Calculated properties

Q: What does HSE06 on r2SCAN geometries give for an O atom (bonded to 2 In, 1 Ga and 1 Zn; 3.49 Å from the defect) at interstitial H (charge -1; as a hydroxyl; nearest metals Ga at 2.5 Å, In at 2.6 Å, Zn at 2.8 Å, Zn at 2.9 Å and In at 3.1 Å) in amorphous InGaZnO4 (remark: such values missed their lab check; a learned potential made the glass; it may ionize in a larger cell; metals trap two of the electrons, and in HSE06 such forms are almost never as stable as charge +1)?
A: The quadrupole coupling C_Q of ¹⁷O is -2.17 MHz.

Q: What does r2SCAN meta-GGA give for an O atom (bonded to 1 In, 2 Ga and 1 Zn at 1.89 to 2.61 Å) in amorphous In-Ga-Zn-O (In:Ga:Zn = 4:2:3) (quenched sample no. 2, free of defects) (remark: such values missed their lab check; a learned potential made the glass)?
A: The quadrupole coupling C_Q of ¹⁷O is -3.37 MHz and the field-gradient asymmetry η is 0.86.

Task: estimate the LAK on r2SCAN geometries result for an O atom (bonded to 3 In at 2.01 to 2.21 Å) in indium gallium oxide (amorphous, 1 In per 1 Ga) (quenched sample no. 4, free of defects) (remark: such values missed their lab check; a learned potential made the glass).
Answer: quadrupole coupling C_Q of ¹⁷O 5.32 MHz

Q: What does r2SCAN meta-GGA give for an O atom (bonded to 3 Ga; 3.67 Å from the defect) at an O vacancy holding one H (charge +1; as H on metal; the missing O was bonded to 3 Ga; nearest metals Ga at 2.0 Å, Ga at 2.4 Å, Ga at 2.5 Å, Ga at 3.1 Å and Zn at 3.5 Å) in gallium zinc oxide (amorphous, 5 Ga per 1 Zn) (remark: such values missed their lab check; a learned potential made the glass)?
A: The quadrupole coupling C_Q of ¹⁷O is 4.99 MHz and the field-gradient asymmetry η is 0.43.

Q: What does LAK on r2SCAN geometries give for an O atom (bonded to 2 In and 1 Zn; 3.64 Å from the defect) at interstitial H (charge +1; as a hydroxyl; nearest metals In at 2.6 Å, In at 2.7 Å, Zn at 2.9 Å, In at 2.9 Å and In at 3.1 Å) in amorphous In-Ga-Zn-O (In:Ga:Zn = 3:1:1) (remark: such values missed their lab check; a learned potential made the glass)?
A: The quadrupole coupling C_Q of ¹⁷O is 4.19 MHz.

Task: estimate the r2SCAN meta-GGA result for an O atom (bonded to 1 In and 3 Zn; 3.72 Å from the defect) at interstitial H (charge -1; as H on metal; nearest metals Zn at 1.7 Å, In at 1.9 Å, Zn at 2.6 Å, Zn at 2.8 Å and Zn at 3.2 Å) in indium zinc oxide (amorphous, 1 In per 3 Zn) (remark: such values missed their lab check; a learned potential made the glass; usually not the lowest form at this charge).
Answer: quadrupole coupling C_Q of ¹⁷O -2.55 MHz and field-gradient asymmetry η 0.70

Q: What does LAK on r2SCAN geometries give for an O atom (bonded to 3 In and 1 Zn; 3.21 Å from the defect) at an O vacancy (charge +2; the missing O was bonded to 1 In, 1 Ga and 1 Zn; nearest metals In at 2.2 Å, Zn at 2.3 Å, Ga at 2.8 Å, Zn at 3.1 Å and Zn at 3.4 Å) in amorphous In-Ga-Zn oxide (In:Ga:Zn = 1:1:4) (remark: such values missed their lab check; a learned potential made the glass)?
A: The quadrupole coupling C_Q of ¹⁷O is 1.64 MHz.

Q: What does HSE06 on r2SCAN geometries give for an O atom (bonded to 1 In, 2 Ga and 1 Zn; 2.75 Å from the defect) at an O vacancy (charge 0; the missing O was bonded to 2 In and 1 Ga; nearest metals Ga at 1.6 Å, In at 1.9 Å, In at 2.6 Å, Zn at 2.7 Å and Zn at 2.9 Å) in amorphous In-Ga-Zn-O (In:Ga:Zn = 2:1:1) (remark: such values missed their lab check; a learned potential made the glass)?
A: The quadrupole coupling C_Q of ¹⁷O is -3.19 MHz.

Task: estimate the HSE06 on r2SCAN geometries result for an O atom (bonded to 3 In; 3.41 Å from the defect) at an O vacancy (charge +2; the missing O was bonded to 4 In; nearest metals In at 2.1 Å, In at 2.4 Å, In at 2.6 Å, In at 2.6 Å and Zn at 3.4 Å) in amorphous In-Ga-Zn-O (In:Ga:Zn = 10:1:1) (remark: such values missed their lab check; a learned potential made the glass).
Answer: quadrupole coupling C_Q of ¹⁷O 7.15 MHz

Task: estimate the HSE06 on r2SCAN geometries result for an O atom (bonded to 1 In, 2 Ga and 1 Zn; to 1 In and 2 Ga without the defect; 2.78 Å from the defect) at an O vacancy (charge +2; the missing O was bonded to 2 In, 1 Ga and 1 Zn; nearest metals Ga at 1.7 Å, Zn at 2.1 Å, In at 2.4 Å, In at 2.5 Å and In at 3.5 Å) in amorphous In-Ga-Zn-O (In:Ga:Zn = 2:3:1) (remark: such values missed their lab check; a learned potential made the glass; includes a lasting rearrangement of the glass).
Answer: quadrupole coupling C_Q of ¹⁷O 2.42 MHz

Task: estimate the LAK on r2SCAN geometries result for an O atom (bonded to 1 In, 1 Ga and 2 Zn; 3.44 Å from the defect) at an O vacancy holding two H (charge +2; as one H on metal and a hydroxyl; the missing O was bonded to 3 In; nearest metals In at 2.0 Å, In at 2.3 Å, In at 2.6 Å, In at 2.9 Å and In at 3.3 Å) in amorphous In-Ga-Zn-O (In:Ga:Zn = 5:1:6) (remark: such values missed their lab check; a learned potential made the glass).
Answer: quadrupole coupling C_Q of ¹⁷O 2.26 MHz

Q: What does r2SCAN meta-GGA give for an O atom (bonded to 4 In; 2.64 Å from the defect) at interstitial H (charge -1; as H on metal; nearest metals In at 1.9 Å, In at 1.9 Å, In at 2.8 Å, In at 3.0 Å and In at 3.3 Å) in indium gallium oxide (amorphous, 2 In per 1 Ga) (remark: such values missed their lab check; a learned potential made the glass; usually not the lowest form at this charge; includes a lasting rearrangement of the glass)?
A: The quadrupole coupling C_Q of ¹⁷O is 2.46 MHz and the field-gradient asymmetry η is 0.49.

Q: What does r2SCAN meta-GGA give for an O atom (bonded to 3 Ga; 3.29 Å from the defect) at an O vacancy holding one H (charge -1; as H on metal; the missing O was bonded to 1 In, 1 Ga and 2 Zn; nearest metals Zn at 1.4 Å, Ga at 1.6 Å, Zn at 2.3 Å, In at 2.4 Å and Ga at 3.4 Å) in amorphous In-Ga-Zn oxide (In:Ga:Zn = 1:3:2) (remark: such values missed their lab check; a learned potential made the glass; it may ionize in a larger cell; metals trap two of the electrons, and in HSE06 such forms are almost never as stable as charge +1; the sign means little, as η is near 1)?
A: The quadrupole coupling C_Q of ¹⁷O is 4.73 MHz and the field-gradient asymmetry η is 0.91.

Task: estimate the r2SCAN meta-GGA result for an O atom (bonded to 3 In; 3.55 Å from the defect) at an O vacancy holding one H (charge -1; as H on metal; the missing O was bonded to 1 In, 2 Ga and 1 Zn; nearest metals Ga at 1.6 Å, In at 1.8 Å, Ga at 2.1 Å, Zn at 2.6 Å and Zn at 3.6 Å) in amorphous In-Ga-Zn-O (In:Ga:Zn = 1:2:1) (remark: such values missed their lab check; a learned potential made the glass; metals trap two of the electrons, and in HSE06 such forms are almost never as stable as charge +1).
Answer: quadrupole coupling C_Q of ¹⁷O 5.86 MHz and field-gradient asymmetry η 0.33

Q: What does LAK on r2SCAN geometries give for an O atom (bonded to 1 Ga and 3 Zn at 1.91 to 1.98 Å) in amorphous Ga-Zn oxide (Ga:Zn = 1:1) (defect-free, quenched sample 1) (remark: such values missed their lab check; a learned potential made the glass)?
A: The quadrupole coupling C_Q of ¹⁷O is 1.76 MHz.

Q: What does r2SCAN meta-GGA give for an O atom (bonded to 3 Ga; 2.34 Å from the defect) at interstitial H (charge -1; as a hydroxyl; nearest metals Zn at 2.5 Å, Ga at 2.5 Å, In at 2.7 Å, Ga at 2.8 Å and Ga at 2.8 Å) in amorphous In-Ga-Zn-O (In:Ga:Zn = 2:2:1) (remark: such values missed their lab check; a learned potential made the glass; metals trap two of the electrons, and in HSE06 such forms are almost never as stable as charge +1)?
A: The quadrupole coupling C_Q of ¹⁷O is 5.81 MHz and the field-gradient asymmetry η is 0.40.

Q: What does r2SCAN meta-GGA give for an O atom (bonded to 3 In; 2.65 Å from the defect) at an O vacancy (charge +2; the missing O was bonded to 3 In and 1 Ga; nearest metals Ga at 1.9 Å, In at 2.3 Å, In at 2.5 Å, In at 2.5 Å and In at 3.4 Å) in indium gallium oxide (amorphous, 3 In per 1 Ga) (remark: such values missed their lab check; a learned potential made the glass; includes a lasting rearrangement of the glass)?
A: The quadrupole coupling C_Q of ¹⁷O is 5.04 MHz and the field-gradient asymmetry η is 0.47.

Task: estimate the r2SCAN meta-GGA result for an O atom (bonded to 2 Ga and 1 Zn; 3.36 Å from the defect) at interstitial H (charge +1; as a hydroxyl; nearest metals Zn at 2.5 Å, In at 2.5 Å, Zn at 2.7 Å, In at 2.8 Å and Ga at 3.5 Å) in amorphous In-Ga-Zn-O (In:Ga:Zn = 3:1:2) (remark: such values missed their lab check; a learned potential made the glass; includes a lasting rearrangement of the glass).
Answer: quadrupole coupling C_Q of ¹⁷O 3.09 MHz and field-gradient asymmetry η 0.36

Task: estimate the r2SCAN meta-GGA result for an O atom (bonded to 1 In and 3 Zn; 3.54 Å from the defect) at an O vacancy (charge +2; the missing O was bonded to 1 In, 1 Ga and 2 Zn; nearest metals Zn at 2.4 Å, In at 2.4 Å, Zn at 2.6 Å, Ga at 2.8 Å and Ga at 3.6 Å) in amorphous In-Ga-Zn oxide (In:Ga:Zn = 1:1:2) (remark: such values missed their lab check; a learned potential made the glass; includes a lasting rearrangement of the glass).
Answer: quadrupole coupling C_Q of ¹⁷O 3.34 MHz and field-gradient asymmetry η 0.74

Task: estimate the r2SCAN meta-GGA result for an O atom (bonded to 2 In and 1 Ga; 3.91 Å from the defect) at interstitial H (charge -1; as a hydroxyl; nearest metals In at 2.6 Å, In at 2.7 Å, In at 2.9 Å, In at 2.9 Å and Ga at 3.2 Å) in amorphous In-Ga-Zn oxide (In:Ga:Zn = 3:2:1) (remark: such values missed their lab check; a learned potential made the glass; it may ionize in a larger cell; metals trap two of the electrons, and in HSE06 such forms are almost never as stable as charge +1).
Answer: quadrupole coupling C_Q of ¹⁷O 4.97 MHz and field-gradient asymmetry η 0.73

Task: estimate the LAK on r2SCAN geometries result for an O atom (bonded to 2 In and 2 Zn at 1.94 to 2.33 Å) in amorphous In-Ga-Zn-O (In:Ga:Zn = 2:1:2) (quenched sample no. 4, free of defects) (remark: such values missed their lab check; a learned potential made the glass).
Answer: quadrupole coupling C_Q of ¹⁷O 3.16 MHz

Q: What does LAK on r2SCAN geometries give for an O atom (bonded to 3 Ga; to 2 Ga without the defect; 3.56 Å from the defect) at interstitial H (charge -1; as a hydroxyl; nearest metals Ga at 2.4 Å, Ga at 2.4 Å, Ga at 2.8 Å, Ga at 3.0 Å and Ga at 3.3 Å) in Ga₂O₃ in the amorphous state (remark: such values missed their lab check; a learned potential made the glass; metals trap two of the electrons, and in HSE06 such forms are almost never as stable as charge +1; includes a lasting rearrangement of the glass; the sign means little, as η is near 1)?
A: The quadrupole coupling C_Q of ¹⁷O is -4.41 MHz.